DFT results

Formula & Symmetry & Method & Result \\
\hline
K$_{2}$CuPd$_{3}$F$_{12}$ & C2/m & r²SCAN+U & ΔE$_{f}$ -1.9 eV atom⁻¹ \\
C$_{2}$H$_{9}$N$_{4}$O$_{5}$P & P$\bar{1}$ & r²SCAN+rVV10 & mean C Bader volume 4.1 Å3; mean H Bader volume 2.3 Å3; mean P Bader volume 2.9 Å3; mean O Bader volume 17.6 Å3; mean N Bader volume 16.0 Å3 \\
ordered Zr$_{0.5}$Ti$_{0.5}$As & P$\bar{6}$m2 & r²SCAN & Ti quadrupolar coupling magnitude 12.0 MHz; max. NQR freq. (Ti) 2.57 MHz \\
TiMoN & P4/nmm & r²SCAN & interband ε$_{2}$ at 0.5 eV 47; interband ε$_{2}$ at 0.75 eV 24; interband ε$_{2}$ at 1 eV 25; interband ε$_{2}$ at 1.25 eV 33; interband ε$_{2}$ at 1.5 eV 30; interband ε$_{2}$ at 2 eV 29 \\
trigonal ordered Cs1.5K0.5ZnBr4 & P-3m1 & r²SCAN+rVV10 & Zn quadrupolar coupling magnitude 9.73 MHz; max. NQR freq. (Zn) 2.92 MHz \\
PbSe & Cmcm & r²SCAN+rVV10 shifted to the HSE06 gap & calculated offset of the absorption onset above the band gap 0.04 eV; direct absorption onset at α = 10 μm⁻¹ 1.84 eV; 589 nm absorption coefficient due to k-conserving transitions 19 per μm; ideal solar conversion efficiency of a 0.5 micron thick PV cell without phonon-assisted absorption 31.6 % \\
Ni$_{8}$IrS$_{8}$ & Fm$\bar{3}$m & r²SCAN & reflectance (λ = 450 nm) 41 %; reflectance (λ = 550 nm) 55 %; reflectance (λ = 633 nm) 56 %; reflectance (λ = 650 nm) 55 % \\
Rb2Mg2BiAs & P4mm & r²SCAN+rVV10 & Bi quadrupolar coupling magnitude 163 MHz; max. NQR freq. (Bi) 27.1 MHz; main component V$_{zz}$ of the EFG tensor at As -2.04 ×10²¹ V/m²; EFG asymmetry parameter η at the As site 0.00; As quadrupolar coupling magnitude 15.3 MHz; max. NQR freq. (As) 7.66 MHz \\
BaSiF & R$\bar{3}$m & r²SCAN shifted to the HSE06 gap & refractive index in the long-wavelength limit 3.04; high-frequency relative permittivity 9.24; refractive index at 589 nm 3.52; double refraction at long wavelengths 0.583; Δn at 589 nm 0.226; direct absorption onset at α = 1 μm⁻¹ 1.19 eV \\
KRhZnH$_{6}$ & P312 & r²SCAN & m$_{e}$* 0.84 m0 \\
MgPd$_{9}$Zn$_{2}$ & P4/mmm & r²SCAN & σ$_{abs}$/V for a small spherical nanoparticle in water at λ = 400–700 nm 17 μm²/μm³; σ$_{abs}$/V for a small spherical nanoparticle in water at λ = 700–1350 nm 5.0 μm²/μm³ \\
KPaUO$_{6}$ & Imma & r²SCAN & ΔE$_{f}$ -3.3 eV atom⁻¹ \\
monoclinic rubidium potassium silver fluoride (RbK2AgF6) & P2_1/c & r²SCAN & Bader partial charge averaged over Rb sites 0.91 e; Bader partial charge averaged over K sites 0.90 e; Bader partial charge averaged over Ag sites 1.57 e; Bader partial charge averaged over F sites -0.71 e \\
HfIrPt & Cmcm & r²SCAN & N(E$_{F}$) 0.42 per eV per atom \\
FeTaTe$_{2}$ & Cm & r²SCAN+rVV10 shifted to the HSE06 gap & refractive index in the long-wavelength limit 5.48; high-frequency relative permittivity 30.0; refractive index at 589 nm 3.67; double refraction at long wavelengths 3.328; Δn at 589 nm 0.881; direct absorption onset at α = 1 μm⁻¹ 0.26 eV \\
PuP$_{2}$H$_{8}$Cl$_{6}$ & Fm$\bar{3}$m & r²SCAN+rVV10 & number of 6d electrons per plutonium atom in filled states 2.2; number of 5f electrons per plutonium atom in filled states 5.0; centroid of the occupied Pu 5f PDOS (E$_{VBM}$ = 0) -0.93 eV; number of 3p electrons per phosphorus atom in filled states 3.1; centroid of the occupied P 3p PDOS (E$_{VBM}$ = 0) -6.05 eV; number of 1s electrons per hydrogen atom in filled states 0.7 \\
Ti4GaC2Sb & P-6m2 & r²SCAN & main component V$_{zz}$ of the EFG tensor at Ga -16.0 ×10²¹ V/m²; EFG asymmetry parameter η at the Ga site 0.00; Ga quadrupolar coupling magnitude 66.0 MHz; max. NQR freq. (Ga) 33.0 MHz; main component V$_{zz}$ of the EFG tensor at C 0.16 ×10²¹ V/m²; EFG asymmetry parameter η at the C site 0.00 \\
ScCoPtIn & F$\bar{4}$3m & r²SCAN & shortest Pt–In bond length 2.78 Å; shortest Sc–Co bond length 2.78 Å \\
Sr$_{2}$Rh$_{2}$Br & P6$_{3}$/mmc & r²SCAN+rVV10 & σ$_{abs}$/V for a small spherical nanoparticle in water at λ = 400–700 nm 16 μm²/μm³; σ$_{abs}$/V for a small spherical nanoparticle in water at λ = 700–1350 nm 3.8 μm²/μm³ \\
Zr$_{4}$SbN$_{2}$S & P$\bar{6}$m2 & r²SCAN & number of 2p electrons per nitrogen atom in filled states 4.1; occupied N 2p band center relative to the Fermi level -5.35 eV; number of 3p electrons per sulfur atom in filled states 4.6; occupied S 3p band center relative to the Fermi level -5.51 eV \\
K$_{3}$Tm$_{2}$BiSe$_{6}$ & C2/m & r²SCAN+rVV10 & hole effective mass along the a axis 0.91 m0; b-axis hole mass m$_{h}$,b 1.0 m0; effective mass of holes along c* 12 m0 \\
Mn2FeNi9 & P4/mmm & r²SCAN & ΔE$_{f}$ -0.2 eV atom⁻¹ \\
C$_{7}$H$_{5}$N & Pc & r²SCAN+rVV10 & number of 2p electrons per carbon atom in filled states 2.8; centroid of the occupied C 2p PDOS (E$_{VBM}$ = 0) -4.16 eV; number of 1s electrons per hydrogen atom in filled states 0.7; centroid of the occupied H 1s PDOS (E$_{VBM}$ = 0) -5.86 eV; number of 2p electrons per nitrogen atom in filled states 3.6; centroid of the occupied N 2p PDOS (E$_{VBM}$ = 0) -3.21 eV \\
LiBiMo2O8 & I-4 & HSE & calculated lowest direct bandgap 4.08 eV; calculated band gap with SOC 3.18 eV; calculated min. direct gap (incl. SOC) 3.65 eV \\
K$_{2}$TlCdF$_{5}$ & Immm & r²SCAN shifted to the HSE06 gap & refractive index along the a axis at 589 nm 1.58; index of refraction for b-polarized light (589 nm) 1.58; refractive index for 589 nm light polarised parallel to the c-axis 1.57 \\
Ca$_{2}$MgAs$_{2}$ & Cmc2$_{1}$ & r²SCAN+rVV10 & electron effective mass for density of states calculations 0.53 m0; effective density of states in the conduction band at 300 K 9.8e+18 per cm³; energy difference between the first and second conduction bands 0.92 eV; effective mass of holes 0.83 m0; hole DOS effective mass 1.3 m0; hole effective density of states (Nv) at 300 K 3.8e+19 per cm³ \\
Ho(OH)$_{2}$Cl & P2$_{1}$/m & r²SCAN+rVV10 & bulk/shear modulus ratio 1.91; longitudinal speed of sound 4.29 km/s; speed of sound (transverse waves) 2.38 km/s; mean sound velocity v$_{m}$ 2.65 km/s; Θ$_{D}$ 351 K; glass limit of κ$_{lat}$ 0.99 W/(m·K) \\
PdCrTiO$_{6}$ & P4$_{2}$nm & r²SCAN & hole effective mass in the ab plane 2.1 m0; m$_{h}$* along c 2.7 m0 \\
Y6AuTe3S2 & C2/m & r²SCAN+rVV10 & mean Y Bader volume 16.2 Å3; mean Au Bader volume 37.8 Å3; mean Te Bader volume 39.1 Å3; mean S Bader volume 28.8 Å3 \\
ZrMnNiAl$_{5}$ & I4mm & r²SCAN & Bader partial charge averaged over Zr sites 0.83 e; Bader partial charge averaged over Mn sites -1.14 e; Bader partial charge averaged over Ni sites -2.02 e; Bader partial charge averaged over Al sites 0.47 e \\
Cm$_{2}$Sb & I4/mmm & r²SCAN+rVV10 & average QTAIM charge on Cm 0.85 e; Bader partial charge averaged over Sb sites -1.69 e \\
Ca$_{2}$Ag$_{5}$Al$_{5}$ & Pmmm & r²SCAN & N(E$_{F}$) 0.33 per eV per atom \\